Calculated properties

formula, system, functional, remark, net Sc loading per cycle at T = 100 °C [atoms/nm²], net Sc loading per cycle at T = 200 °C [atoms/nm²], net Sc loading per cycle at T = 300 °C [atoms/nm²]
"thermal ALD of ScSi on Sc/Si-terminated ScSi(010) (axes c < a < b) from ScCp2Cl, then SiH2Cl2", "doses: 10 Pa for 2 s then 100 Pa for 10 s, with 5 s purges", a mean-field microkinetic model on r²SCAN+rVV10//rev-vdW-DF2 (worse than guessing on published processes), "this model missed its lab check; the model has no silicide that is richer in Si; the model has no sink for the precursor's carbon, so any that stays limits growth; saturation is unsure, as dense layers rebuild the surface; no growth of ScSi; that may be false, as this functional puts deposition too far uphill", 0.00, 0.00, 0.00